First-principles data

| compound | case | functional | remark | V(r = 0.35 Å) [eV] | V(r = 0.4 Å) [eV] | V(r = 0.45 Å) [eV] | V(r = 0.5 Å) [eV] | V(r = 0.6 Å) [eV] | V(r = 0.7 Å) [eV] |
|---|---|---|---|---|---|---|---|---|---|
| single gas-phase pair of neutral Ru and Te atoms | pair energy minus the sum of the isolated-atom energies, lowest state found | scalar-relativistic LDA | not checked against measurements | 8725.6 | 6007.9 | 4332.6 | 3222.7 | 1838.2 | 1054.1 |